Computed values

## vanadium cobalt nickel silicide (V$_{3}$Co$_{2}$NiSi$_{3}$) in P3m1, uniaxial strain ε = +1.6% along [1$\bar{1}$00]
r2SCAN results
remark: doubtful: the run may have ended in a false, metastable or unconverged electronic or spin state
total magnetic moment per atom: 0.11 μB per atom

## potassium sodium iron fluoride (KNaFeF$_{5}$) in C2/m
r2SCAN results
total magnetic moment per atom: 0.00 μB per atom

## PbMnI4 in R-3m, +0.5% biaxial strain in the (0001) plane
PBE+D3(BJ) results
total magnetic moment per atom: 0.83 μB per atom

## Co2PtPd in P4mm, -3.6% biaxial strain in the (110) plane, other dimensions held
PBE results
total magnetic moment per atom: 1.09 μB per atom

## VSe2, sheet
PBEsol results
remark: doubtful
total magnetic moment per atom: 0.18 μB per atom

## FePS$_{3}$ in C2/m, (001) in-plane biaxial strain of +2.4%, no out-of-plane cell relaxation
rev-vdW-DF2 results
remark: not the ground state
total magnetic moment per atom: 0.00 μB per atom

## sodium lithium chromium oxide (Na$_{3}$Li$_{2}$CrO$_{4}$) in Pmn2$_{1}$
PBE+U results
total magnetic moment per atom: 0.30 μB per atom

## titanium tantalum oxide (TiTaO$_{4}$) in I$\bar{4}$m2
PBEsol results
total magnetic moment per atom: 0.13 μB per atom

## neodymium ruthenium oxide (NdRuO$_{3}$) in Pm$\bar{3}$m
LAK results
total magnetic moment per atom: 1.02 μB per atom

## molybdenum vanadium selenide (MoVSe$_{4}$) in Pc, at the lattice parameters of ZrVSe$_{4}$
PBEsol results
total magnetic moment per atom: 0.16 μB per atom

## zinc manganese oxide (ZnMn$_{2}$O$_{4}$) in Fddd
PBE+U results
total magnetic moment per atom: 0.00 μB per atom

## PbFe2OS2 in Pmmn
PBEsol results
total magnetic moment per atom: 0.99 μB per atom